Within binary-encounter-Bethe (BEB) theory on Hartree-Fock orbitals with an ωB97M-V threshold, gaseous ZnMe(SH) (name: methyl(sulfanyl)zinc) (remark: not checked against measurements) is found to have a total electron-impact ionization cross section at 10 eV of 0.0988 Å², a total electron-impact ionization cross section at 12 eV of 0.705 Å², a total electron-impact ionization cross section at 15 eV of 1.97 Å², a total electron-impact ionization cross section at 20 eV of 4.30 Å², a total electron-impact ionization cross section at 30 eV of 7.25 Å² and a total electron-impact ionization cross section at 50 eV of 9.52 Å².
An O atom (in CO; bonded to C, and to 2 Mo of the surface; one of 2 alike) of the adsorbed product of the step Co(C5H5)(CO)* → Co(C5H5)* + CO* (earlier: CoCp(CO)2 dissociates at its bond to CO) on bare Mo(110) (coverage 0.89 per nm²) was studied in r2SCAN+rVV10 (remark: the product may have lower forms), where its bond length O-C equals 1.27 Å, its shortest bond length O-Mo (to the surface) equals 2.29 Å, its longest bond length O-Mo (to the surface) equals 2.38 Å and its height above the adsorbate-free surface's top heavy atom equals 1.9 Å.
the gas-phase dissociative electron attachment e⁻ + SnH2I → SnHI⁻ + H was studied in ωB97M-V//ωB97X-D3(BJ) (remark: not checked against measurements), where its thermochemical threshold energy at 0 K equals 0.04 eV.
Within r2SCAN+rVV10, one HCl molecule in a-C:H network whose H atomic fraction is 36% (represented by C$_{96}$H$_{54}$) (at one cell's lowest site, centred 2.66 Å from the nearest atom of the undisturbed glass, closest contact H to C 1.99 Å, at rest) (remark: the glass is a bond-switching model; for the intact gas, which may also react with the glass) is found to have a Bader charge of the molecule of -0.07 e, a bond length in the molecule of 1.326 Å, a largest displacement of an atom of the glass of 0.05 Å and a strain energy of the glass of 0.01 eV.
a MoSe$_{2}$/WSe$_{2}$/MoSe$_{2}$ trilayer with AbA CaC AcA stacking (bottom to top) (sites lettered from the bottom, anions in capitals, strained to a common lattice) was studied in optB86b-vdW (remark: not checked against measurements), where its lattice constant equals 3.293 Å, its interlayer binding energy (per interface) equals 25.06 meV/Å², its electrostatic potential step (vacuum above minus below) equals 51.8 mV and its out-of-plane 2D polarization (positive upward) equals 0.459 pC/m.
The reaction O-[C5H13O2Si]* + RuCp2 → O-Ru(C5H5)* + [C5H13O2Si]C5H5 (RuCp2 = bis(cyclopentadienyl)ruthenium) at a full inhibitor layer of trimethoxy(propyl)silane (bound by Si(nPr)(OMe)3 + H* → SiC5H13O2* + CH4O; 2.8 per nm²) on amorphous SiO2 with 4.1 OH per nm² (1.45 nm² cell, gas at 10 Pa) was studied in transition-state theory on optB88-vdW//r2SCAN+rVV10 (remark: not checked against measurements; from a constrained structure, not a true saddle; one patch of a glass that a learned potential made; the slab has a lower form; with estimated vibrations), where its Arrhenius activation energy of the reaction from the adsorbed state (250 °C) equals 5.16 eV, its log10 of the rate constant of the reaction from the adsorbed state in s⁻¹ (250 °C) equals -38.2 and its log10 of the reaction probability per collision (250 °C) equals -48.9.
An O atom (bonded to 3 In; to 4 In without the defect; 3.29 Å from the defect) at an O vacancy holding two H (charge 0; as two H on metals; the missing O was bonded to 2 In and 2 Zn; nearest metals In at 2.0 Å, Zn at 2.2 Å, In at 2.3 Å, Zn at 2.5 Å and Zn at 3.5 Å) in a-InGaZnO$_{4}$ at a low density of 5.53 g/cm³ was studied in DFT-r2SCAN (remark: not checked against measurements; a learned potential made the glass; with the core hole its sign may differ), where its initial-state O 1s binding-energy shift (relative to its element's mean in the defect-free film) equals -0.46 eV and its initial-state O 1s binding-energy shift (relative to the same atom without the defect) equals 0.00 eV.
Within RPBE, Hf solute atom at the Σ3 (111) symmetric tilt grain boundary about [1$\bar{1}$0] in fcc Cu (one solute atom per 0.66 nm²) (remark: the same calculation in r2SCAN missed its lab check) is found to have a segregation energy from a substitutional site in bulk Cu (negative if bound) (most stable site) of 0.04 eV.
Within r2SCAN+rVV10, a 5-layer stack of MoS2 in AbA CaC BcB CaC AbA stacking (sites lettered from the bottom, anions in capitals) is found to have a lattice constant (fixed at the lone layer's) of 3.171 Å, an electrostatic potential step (vacuum above minus below) of 0.0 mV and an out-of-plane 2D polarization (positive upward) of 0.000 pC/m.
Within r2SCAN+rVV10, a free-standing (111) slab of polar orthorhombic (Pca21) ZrO$_{2}$ with 5 cation layers (polar axis c, with 1 × (O added as a peroxide) on each face per 46 Å² cell) (remark: not checked against measurements; it may have no barrier to the lower form; only metastable) is found to have a polar displacement in the film's middle as a share of the bulk's (along the bulk's direction) of 72 %, a polar displacement of the cations relative to the anions in the film's middle (in-plane magnitude) of 0.210 Å and a polar displacement of the cations relative to the anions in the film's middle (toward the positive face) of 0.063 Å.
A Si monovacancy (V$_\text{Si}$) in zincblende Si$_{0.5}$Ge$_{0.5}$ in F$\bar{4}$3m (an ordered alloy, charge +1, spin 1/2, about C3v symmetry, nucleus: Si with 4 Ge at 2.40 to 2.43 Å, 5.95 Å from the atom with the most spin, mean of 3 alike) was studied in DD-PBE0 on HSE06 geometries (remark: sensitive to the k-mesh; the isotropic part lacks core polarization), where its isotropic ²⁹Si hyperfine coupling a equals -9.19 MHz and its axial ²⁹Si hyperfine coupling b (A∥ = a + 2b) equals -3.21 MHz.
the electron-impact fragmentation of AlFI$_{2}$ gas into the cation AlI$_{2}$⁺ and the atomic anion F⁻ was studied in PBE0-D3(BJ)//ωB97X-D3(BJ) (remark: not checked against measurements), where its thermochemical threshold energy at 0 K equals 10.22 eV.
Within ωB97M-V/SMD//B3LYP-D4 with 12 explicit outer waters and a learned potential's vibrations, the aqueous conversion of [Al(C5H8NO4)(OH)(H2O)4]⁺ (octahedral, singlet, ligand bound by 1 carboxyl O, protonated at amine N) to [Al(C5H7NO4)(H2O)3]⁺ (octahedral, singlet, ligand bound by 1 amine N and 2 carboxyl O) (balanced by liquid water; ligand, in any protonation state: L-glutamate) (remark: not checked against measurements; unsure by about 10 kJ/mol) is found to have a standard Gibbs energy change at 25 °C of 9.0 kJ/mol.
dissociative ionization of gaseous InH$_{2}$(OH) to InH$_{2}$⁺ + OH + 2e⁻ by electron impact was studied in PBE0-D3(BJ)//ωB97X-D3(BJ) (remark: not checked against measurements), where its thermochemical threshold energy at 0 K equals 10.49 eV.
The reaction O-H* + Ru(dmpd)2 → O-Ru(dmpd)* + Hdmpd (Ru(dmpd)2 = bis(2,4-dimethylpentadienyl)ruthenium) on Cu$_{2}$O(100) with bridging OH at an areal density of 5.6/nm², standing in for copper's native oxide (1.43 nm² cell) was studied in r2SCAN+rVV10 (remark: not checked against measurements), where its reaction energy (from the separated reactants to the adsorbed products) equals -0.56 eV, its reaction energy (from the separated reactants to the separated products) equals 0.52 eV and its desorption energy of the gaseous product equals 1.07 eV.
a slab model of the monoclinic HfO$_{2}$ (010) surface (P21/c, free-standing, 12 cation layers) (bare) was studied in r2SCAN+rVV10 (remark: not checked against measurements), where its mean bond length in cation layer 1 (counted from the surface, mean of both faces) equals 2.078 Å, its mean bond length in cation layer 2 (counted from the surface, mean of both faces) equals 2.128 Å, its mean bond length in cation layer 3 (counted from the surface, mean of both faces) equals 2.122 Å, its mean bond length in cation layer 4 (counted from the surface, mean of both faces) equals 2.124 Å, its mean bond length in cation layer 5 (counted from the surface, mean of both faces) equals 2.124 Å and its mean bond length in cation layer 6 (counted from the surface, mean of both faces) equals 2.125 Å.